Calculated properties

MoPd2 [I4/mmm, No. 139]; DFT (r2SCAN); density of electronic states g(E) within roughly 0.4 eV on either side of the Fermi level: 0.715 states/eV per atom